## half-monolayer (2×1) phase of O in triply coordinated sites on Mo(110), surface Mo atom (bonded to 2 O and 10 Mo, and to O of the adsorbate; 1.1 Å below the adsorbate-free surface's top heavy atom) beside intact adsorbed CO2, coverage 0.89 per nm²
PBEsol ΔSCF on r2SCAN+rVV10 geometries results
Mo 3d5/2 core-level binding energy relative to E_F (calibrated against one experimental peak): 228.40 eV
Mo 3d5/2 binding energy shift relative to the substrate peak: 0.50 eV